DFT results

formula & space group & system & theory & remark & result \\
\hline
orthorhombic Nb$_{6}$BiSb & Fmmm, No. 69 & - & the RPA on the bulk modulus (on r2SCAN's orbitals) & - & bulk modulus by the RPA 156 GPa \\
SrLa5Ni2N6 & P4/mmm & (110) surface & r2SCAN meta-GGA & - & work function 2.11 eV \\
(110) cubic BiFeO$_{3}$ surface & P2$_{1}$3, No. 198 & - & r2SCAN+U & - & surface energy 0.51 J/m² \\
RbAgMoS4 & I-4 & - & AFQMC on cohesion (with the RPA's size correction) & - & cohesive energy by AFQMC 3.87 eV per atom; share of the cohesive energy that comes from correlation 63 % \\
orthorhombic Mo$_{5}$P$_{3}$ & Pmm2, No. 25 & - & r2SCAN+rVV10 & - & magnetic moment 0.00 μB per atom \\
monoclinic Ca$_{2}$Mn$_{3}$O$_{8}$ & C2/m, No. 12 & - & r2SCAN+U & - & shear modulus 65 GPa; Young's modulus 169 GPa \\
rhombohedral PdGa$_{2}$O$_{3}$ & R$\bar{3}$m, No. 166 & - & r2SCAN meta-GGA & the magnetic order is undecided & largest atomic moment 0.60 μB; magnetisation 0.11 T; size of the spin polarisation at Fermi level 74 %; lead of parallel spins over the best other order 0.0 meV per magnetic atom \\
hexagonal YAgO$_{2}$ & P6$_{3}$/mmc, No. 194 & - & r2SCAN meta-GGA & - & volume 16.5 Å³ per atom \\